First-principles data

crystal  space group  system  method  remark  result
Cu₂Mg  Fd3̄m, No. 227  orientation-averaged, single crystal, diffuse surface scattering (p = 0)  RPBE + a Boltzmann size-effect model  not checked against measurements; its bulk resistivity comes from a calculation that missed its lab check  resistivity of a 5 nm wide square wire at 295 K 21.5 uOhm cm; resistivity of a 10 nm wide square wire at 295 K 13.1 uOhm cm; resistivity of a 20 nm wide square wire at 295 K 8.74 uOhm cm; resistivity of a 50 nm wide square wire at 295 K 6.13 uOhm cm
Ni₂ZrSi₂  I4/mmm, No. 139  orientation-averaged, single crystal, diffuse surface scattering (p = 0)  RPBE + a Boltzmann size-effect model  not checked against measurements; its bulk resistivity comes from a calculation that missed its lab check  resistivity of a 5 nm wide square wire at 295 K 35.4 uOhm cm; resistivity of a 10 nm wide square wire at 295 K 24.8 uOhm cm; resistivity of a 20 nm wide square wire at 295 K 19.4 uOhm cm; resistivity of a 50 nm wide square wire at 295 K 16.3 uOhm cm
AlPdLu  P6̄2m, No. 189  J ∥ [112̄0] on (0001), single crystal, Fuchs-Sondheimer-type diffuse surfaces with p = 0  PBEsol + a Boltzmann size-effect model  not checked against measurements; its bulk resistivity comes from a calculation that missed its lab check; the lattice has imaginary phonons at 295 K in one or more functionals  resistivity of a 5 nm wide square wire at 295 K 68.7 uOhm cm; resistivity of a 10 nm wide square wire at 295 K 53.7 uOhm cm; resistivity of a 20 nm wide square wire at 295 K 46.0 uOhm cm
L12 Rh₃Ti  -  (110) single crystal, in-plane transport perpendicular to [001], fully diffuse surface scattering (p = 0)  r²SCAN + a Boltzmann size-effect model  not checked against measurements; its bulk resistivity comes from a calculation that missed its lab check  resistivity of a 5 nm wide square wire at 295 K 26.8 uOhm cm; resistivity of a 10 nm wide square wire at 295 K 19.2 uOhm cm; resistivity of a 20 nm wide square wire at 295 K 15.4 uOhm cm
Rh₂Si  Pnma, No. 62  J ∥ [010] on (101), single crystal, Fuchs-Sondheimer-type diffuse surfaces with p = 0  r²SCAN + a Boltzmann size-effect model  not checked against measurements; its bulk resistivity comes from a calculation that missed its lab check  resistivity of a 5 nm wide square wire at 295 K 99.3 uOhm cm; resistivity of a 10 nm wide square wire at 295 K 80.8 uOhm cm; resistivity of a 20 nm wide square wire at 295 K 71.8 uOhm cm
CrB-type AlHf  -  orientation-averaged, single crystal, diffuse surface scattering (p = 0)  r²SCAN + a Boltzmann size-effect model  not checked against measurements; its bulk resistivity comes from a calculation that missed its lab check  resistivity of a 5 nm wide square wire at 295 K 66.0 uOhm cm; resistivity of a 10 nm wide square wire at 295 K 48.1 uOhm cm; resistivity of a 20 nm wide square wire at 295 K 39.4 uOhm cm; resistivity of a 50 nm wide square wire at 295 K 34.5 uOhm cm
Al2CuMg  Cmcm  averaged over orientations, single crystal with fully diffuse surfaces  PBEsol + a Boltzmann size-effect model  not checked against measurements; its bulk resistivity comes from a calculation that missed its lab check  resistivity of a 5 nm wide square wire at 295 K 31.2 uOhm cm; resistivity of a 10 nm wide square wire at 295 K 18.7 uOhm cm; resistivity of a 20 nm wide square wire at 295 K 12.2 uOhm cm; resistivity of a 50 nm wide square wire at 295 K 8.35 uOhm cm
IrLi  P6̄m2, No. 187  orientation-averaged, single crystal, diffuse surface scattering (p = 0)  PBEsol + a Boltzmann size-effect model  not checked against measurements; its bulk resistivity comes from a calculation that missed its lab check  resistivity of a 5 nm wide square wire at 295 K 1370 uOhm cm; resistivity of a 10 nm wide square wire at 295 K 839 uOhm cm; resistivity of a 20 nm wide square wire at 295 K 581 uOhm cm; resistivity of a 50 nm wide square wire at 295 K 438 uOhm cm